Simulation summary

Task: estimate the DFT (PBEsol) result for ScInAlN$_{3}$ [P3m1, trigonal].
Answer: incompressibility 213 GPa

Task: estimate the SevenNet-0 (machine-learned potential) result for InAuPdGe [P3m1, trigonal] (remark: doubtful: it relaxed to a cell whose proportions differ from the given one's by over 8%).
Answer: incompressibility 91 GPa

Experimentally, BaF2 (Fm-3m) has a bulk modulus of 55.5 GPa (single crystal, 295 K, from single-crystal elastic constants).
Task: estimate the DFT (PBEsol) result for cubic barium fluoride [Fm$\bar{3}$m, cubic].
Answer: incompressibility 62 GPa

When unstrained AlSb (sphalerite, F-43m) is measured, the bulk modulus is 59.3 GPa (300 K, from elastic constants, ultrasonic wave propagation).
Q: What does DFT (PBEsol) give for AlSb (aluminum antimonide) (ε_[001] = -1.5%, uniaxial)?
A: The incompressibility is 55 GPa.

Q: What does DFT (PBEsol) give for TaW$_{2}$Mo [F$\bar{4}$3m, cubic]?
A: The incompressibility is 285 GPa.

In the lab, LiIO3 (P63) shows a bulk modulus of 33.5 GPa.
Q: What does PET-OMAD-S (machine-learned potential) give for α-lithium iodate?
A: The incompressibility is 39 GPa.

Task: estimate the PET-OMAD-S (machine-learned potential) result for CaPd$_{2}$P$_{2}$ [I4/mmm, tetragonal].
Answer: incompressibility 120 GPa

Task: estimate the PET-OMAD-S (machine-learned potential) result for TlCu2Se2 [I4/mmm].
Answer: incompressibility 44 GPa

Q: What does DFT (PBEsol) give for CuIr$_{3}$ [Pm$\bar{3}$m, cubic]?
A: The incompressibility is 321 GPa.

As measured, Mg (P63/mmc) has a bulk modulus of 35 GPa (hcp, 298 K).
Task: estimate the MEAM (force field) result for hexagonal close-packed magnesium.
Answer: incompressibility 37 GPa

Q: What does MACE-MPA-0 (machine-learned potential) give for TiCuAl2 [P4/mmm]?
A: The incompressibility is 127 GPa.

Task: estimate the DFT (PBEsol) result for TaW$_{2}$ [I4/mmm, tetragonal].
Answer: incompressibility 285 GPa

Q: What does PET-OMAD-S (machine-learned potential) give for W3Ni [Pm-3m]?
A: The incompressibility is 229 GPa.

Task: estimate the SevenNet-0 (machine-learned potential) result for B2 PdCa.
Answer: incompressibility 57 GPa

Q: What does DFT (PBEsol) give for ScYAl2N4 [R3m]?
A: The incompressibility is 213 GPa.

Q: What does DFT (PBEsol) give for HfZrBSi [P4/mmm, tetragonal]?
A: The incompressibility is 143 GPa.

Task: estimate the DFT (PBEsol) result for BeZnS$_{2}$ [R3m, rhombohedral].
Answer: incompressibility 86 GPa

Q: What does PET-OMAD-S (machine-learned potential) give for CoAsS (cobalt sulfarsenide) [P2$_{1}$3, cubic]?
A: The incompressibility is 146 GPa.

As measured, Cd (hcp, P63/mmc) at ambient pressure has a bulk modulus of 46.7 GPa.
Task: estimate the DFT (PBEsol) result for hcp cadmium (under 2 GPa).
Answer: incompressibility 68 GPa

Task: estimate the r2SCAN meta-GGA result for Ca$_{3}$GeAs [Pm$\bar{3}$m, cubic].
Answer: incompressibility 35 GPa

Q: What does SevenNet-0 (machine-learned potential) give for Mo$_{2}$CoNi [Pmmm, orthorhombic]?
A: The incompressibility is 264 GPa.

Experimentally, InP (F-43m) has a bulk modulus of 71.1 GPa (zincblende, single crystal, 300 K, from measured elastic constants, ultrasonic wave velocities).
Q: What does DFT (PBEsol) give for InP (indium phosphide)?
A: The incompressibility is 67 GPa.

Q: What does DFT (PBEsol) give for TaCoNiAl [P4mm, tetragonal]?
A: The incompressibility is 209 GPa.

Q: What does DFT (PBEsol) give for IrCuAl$_{2}$ [P4/mmm, tetragonal]?
A: The incompressibility is 181 GPa.